First-principles data

Task: estimate the GGA-PBEsol result for simple cubic Bi (Pm-3m).
Answer: density of states N(E) averaged over approximately E$_F$ ± 0.2 eV 0.550 states/eV per atom and mean carrier speed at the Fermi energy 16.94 10⁵ m/s

Q: What does r²SCAN give for Sn$_2$Te$_3$ (R$\bar{3}$m, rhombohedral) (using the Pt$_2$Te$_3$ cell parameters) (remark: doubtful)?
A: The density of states N(E) averaged over approximately E$_F$ ± 0.2 eV is 0.322 states/eV per atom.

Task: estimate the HSE result for SrZn$_4$Sn (F$\bar{4}$3m, cubic).
Answer: density of states N(E) averaged over approximately E$_F$ ± 0.2 eV 0.429 states/eV per atom

Task: estimate the LAK result for V4Mo3Mn (P4/mmm).
Answer: density of states N(E) averaged over approximately E$_F$ ± 0.2 eV 0.579 states/eV per atom

Task: estimate the OFR2 result for TaVCo$_6$ (Pmm2, orthorhombic) (remark: doubtful).
Answer: density of states N(E) averaged over approximately E$_F$ ± 0.2 eV 0.949 states/eV per atom, spin polarisation near the Fermi level -40.97 % and largest atomic spin magnetic moment 1.172 μB

Q: What does HSE give for MgTiPd$_4$ (Cmmm, orthorhombic) (using the MgTiAu$_4$ cell parameters)?
A: The density of states N(E) averaged over approximately E$_F$ ± 0.2 eV is 0.440 states/eV per atom.

Q: What does MS0 give for MgWCo$_4$Ga$_2$ (P4/mmm, tetragonal)?
A: The density of states N(E) averaged over approximately E$_F$ ± 0.2 eV is 0.547 states/eV per atom, the spin polarisation near the Fermi level is -17.48 % and the largest atomic spin magnetic moment is 0.972 μB.

Task: estimate the r²SCAN result for CaPdAs (P$\bar{6}$m2, hexagonal).
Answer: density of states N(E) averaged over approximately E$_F$ ± 0.2 eV 0.443 states/eV per atom, mean carrier speed at the Fermi energy 6.447 10⁵ m/s, modulus of rigidity (Hill average) 28.64 GPa, E$_{Hill}$ 76.02 GPa, stiffness matrix element C11 154.5 GPa and stiffness matrix element C12 95.42 GPa

Task: estimate the r²SCAN result for ZrPtAu$_7$ (Imm2, orthorhombic).
Answer: density of states N(E) averaged over approximately E$_F$ ± 0.2 eV 0.500 states/eV per atom, modulus of rigidity (Hill average) 18.19 GPa, E$_{Hill}$ 52.47 GPa, ν$_{VRH}$ 0.442, v$_L$ (polycrystal) 3.182 km s⁻¹ and transverse wave speed c$_T$ in a polycrystalline solid 1.024 km s⁻¹

Q: What does DFT-LDA give for PtRuF6 (P312)?
A: The density of states N(E) averaged over approximately E$_F$ ± 0.2 eV is 0.592 states/eV per atom and the largest atomic spin magnetic moment is 0.109 μB.

Task: estimate the r²SCAN result for Ti2TaMoRh2 (P4mm) (on the lattice of Ti2TaMoCu2).
Answer: density of states N(E) averaged over approximately E$_F$ ± 0.2 eV 0.895 states/eV per atom

Task: estimate the GGA-PBEsol result for CuInSn$_2$O$_6$ (R3, rhombohedral) (uniaxial strain ε = -2% along [11$\bar{2}$0]) (remark: doubtful: the average over energy may be far from the value at the Fermi level itself, and can even change the other way).
Answer: density of states N(E) averaged over approximately E$_F$ ± 0.2 eV 0.616 states/eV per atom

Task: estimate the revTPSS result for A15 V3Pt (Pm-3n) (at 4.5 GPa).
Answer: density of states N(E) averaged over approximately E$_F$ ± 0.2 eV 1.410 states/eV per atom

Task: estimate the r2SCAN-L result for MgLuCu$_2$ (Cmcm, orthorhombic).
Answer: density of states N(E) averaged over approximately E$_F$ ± 0.2 eV 0.516 states/eV per atom

Q: What does r2SCAN-L give for Sc$_4$RuAg$_3$ (P4/mmm, tetragonal)?
A: The density of states N(E) averaged over approximately E$_F$ ± 0.2 eV is 0.766 states/eV per atom.

Task: estimate the r2SCAN+SOC result for Ta$_2$VW$_3$ (P4/mmm, tetragonal).
Answer: density of states N(E) averaged over approximately E$_F$ ± 0.2 eV 0.794 states/eV per atom